Simulation summary

At the r2SCAN+rVV10 level, tetrakis(dimethylamido)hafnium adsorbed on a full inhibitor layer of trichloro(propyl)silane (bound by Si(nPr)Cl3 → SiC3H7Cl* + 2 Cl*; 1.3 per nm²) on clean Ru(0001) (A = 1.57 nm² per cell) (remark: the inhibitors move aside, over an unknown barrier) shows a minimum N(molecule)–Ru(surface) distance of 2.30 Å, a height of the precursor Hf atom above the topmost heavy atom of the undisturbed layer of -1.9 Å and a q_Bader of the adsorbed molecule of 0.23 e.